First-principles data

## reaction Zr(CH3)Cp2Cl* → ZrCp2Cl* + CH3* on Al-terminated D023-ZrAl3(110)
RPBE//rev-vdW-DF2 results
remark: this method puts whole depositions too far uphill
reaction energy (each species adsorbed separately): -0.43 eV

## β-gallia (space group C2/m, No. 12), Vac_{O}-C_{O}, on the O site with 3 Ga neighbours at a mean 1.91 Å and the O site with 4 Ga neighbours at a mean 2.01 Å, net spin 1 μB at charge -1 and 0 μB at charge -2, in a metastable form at charge -2
hybrid DFT (HSE06) results
remark: one charge is never the lowest (negative U)
mass-weighted displacement ΔQ between the charge states (-1/-2): 3.11 amu^½ Å
largest displacement of an atom between the charge states (-1/-2): 0.30 Å